CrTeBr (R3m) | r²SCAN+rVV10 | magnetization M: 1.00 μB/atom
Al1 N1 O8 Sc4 Si1 (#14) | hybrid DFT (HSE06) (remark: without LO-TO splitting) | top zone-centre optical mode: 1066 cm^-1
Co2 Cs2 O7 Si2 (#34) | PBE+U | unit-cell parameter a: 5.564 Å | lattice constant b: 8.842 Å | c: 9.921 Å
Ge1 H4 (#15), P = 2 GPa | G0W0+BSE | E_b^exc of the direct-exciton ground state: 0.752 eV | lowest dipole-allowed exciton energy: 7.942 eV | BSE refractive index at 589 nm: 1.799
C4 F12 O5 Sb2 (#15), P = 3 GPa | r²SCAN+D3(BJ) | lowest zone-centre optic mode frequency (negative when imaginary): 39.00 cm^-1
Ca1 Ga1 Ge1 (#194) | WC (remark: doubtful: it includes the strain energy of another functional's geometry) | formation energy per atom: -0.61 eV atom⁻¹
monoclinic Ag2CO3 | DFT (LDA) (remark: doubtful) | hole effective mass (harmonic mean over directions): 1.260 m₀
CoSnO3 (R-3) | DFT (PBEsol) | cell volume per atom: 11.2 Å3/atom
elpasolite Cs2NaSmCl6 | SCAN+rVV10 | D(E) averaged from about 0.2 eV below to about 0.2 eV above E_F: 0.899 states/eV per atom | spin polarization near E_F: 100 % | highest spin moment of any atom: 5.066 Bohr magnetons
FeIn2S4 (I-4) | PET-OMat-S (machine-learned potential) | formation energy per atom: -0.46 eV atom⁻¹
P1 Pt1 (#166), (0001) biaxial strain, ε = -3% | DFT (PBEsol) | cell volume per atom: 16.1 Å3/atom
Al1 Mo5 W4 (#123) | DFT (LDA) | D(E) averaged from about 0.2 eV below to about 0.2 eV above E_F: 0.716 states/eV per atom
Cl1 P1 Ta1 (#8), (001) biaxial strain, ε = +2% | r²SCAN+D3(BJ) | D(E) averaged from about 0.2 eV below to about 0.2 eV above E_F: 0.239 states/eV per atom | E_strain: 6.820 meV atom⁻¹ | average in-plane stress (tensile positive): 2.946 GPa
SrPbCu4O6 (C2/m), -1.5% uniaxial strain along [100] | GAM | cell volume per atom: 14.5 Å3/atom
PdPt3Al8 (Pm-3m) | SevenNet-l3i5 (machine-learned potential) | modulus of rigidity (Hill average): 12.46 GPa | VRH-averaged elastic modulus E: 36.19 GPa | elastic stiffness constant C11: 136.9 GPa | elastic stiffness constant C12: 121.9 GPa | elastic stiffness constant C44: 17.48 GPa | Poisson's ratio (Voigt–Reuss–Hill average): 0.453
Sc2SbPO6 (R3m) | AM05 | calculated direct band gap: 3.223 eV
MnInSi (Pnma) | DFT (PBEsol) | formation energy per atom: 0.18 eV atom⁻¹
O6 Ru2 Sr1 (#193) | MACE-MPA-0 (machine-learned potential) | incompressibility: 79 GPa
TaIrCoCu (F-43m) | DFT (r2SCAN) (remark: without LO-TO splitting) | top zone-centre optical mode: 219 cm^-1
Fe3 Ni7 Pd1 Pt1 (#47) | SevenNet-0 (machine-learned potential) | formation energy per atom: -0.01 eV atom⁻¹
In1 Ni5 P1 (#123) | DFT (LDA) | cell volume per atom: 11.7 Å3/atom
As1 In3 Te4 Zn1 (#1), P1-type order, 44% pairs of dissimilar atoms | PET-OMat-S (machine-learned potential) | modulus of rigidity (Hill average): 15.60 GPa | VRH-averaged elastic modulus E: 38.82 GPa | highest phonon frequency at q = 0 for the cell used in the calculation: 214.3 cm^-1 | energy per atom referenced to the P1-ordered phase with 50% unlike pairs: 3.745 meV atom⁻¹ | Poisson's ratio (Voigt–Reuss–Hill average): 0.244 | isotropic aggregate V_P: 2.922 km/s
Ni1 Si3 Sr2 (#189) | PET-OMat-S (machine-learned potential) | formation energy per atom: -0.46 eV atom⁻¹
Al1 Pd5 (#123) | BEEF-vdW (remark: doubtful: it includes the strain energy of another functional's geometry) | formation energy per atom: -0.34 eV atom⁻¹
Co1 Ni4 Pd3 (#123) | DFT (r2SCAN) | density ρ: 10.29 g/cm^3 | nearest-neighbor distance averaged over all atoms: 2.545 Å | unit-cell parameter a: 2.646 Å | ⟨d⟩ from the Pd site to its 12 NNs: 2.630 Å
In1 Pd4 Sb1 Sn2 (#25) | hybrid DFT (HSE06) | incompressibility: 114 GPa
UMn2Ge2 (I4/mmm) | DFT (PBEsol) (remark: doubtful: the average over energy may be far from the value at the Fermi level itself, and can even change the other way) | D(E) averaged from about 0.2 eV below to about 0.2 eV above E_F: 1.611 states/eV per atom
Br1 I2 Pt1 (#15), (001) biaxial strain, ε = +2% | MACE-MPA-0 (machine-learned potential) | E_strain: 0.864 meV atom⁻¹ | average in-plane stress (tensile positive): 0.190 GPa
ZrNbCN (Pmma) | TM | optical reflectance for 589 nm light: 38.01 % | refractive index at a wavelength of 589 nm: 2.424 | 589 nm extinction coefficient: 1.979 | refractive index at a wavelength of 193 nm: 2.187 | 193 nm extinction coefficient: 2.316
Bi2 Hf6 Sn1 (#189) | r²SCAN+SOC | formation energy per atom: -0.19 eV atom⁻¹
Fe1 Ni1 Pd2 (#123), (001) biaxial strain, ε = +1% | DFT (r2SCAN) | cell volume per atom: 13.4 Å3/atom
As4 Te1 Y5 (#71) | PET-OMat-S (machine-learned potential) | cell volume per atom: 25.7 Å3/atom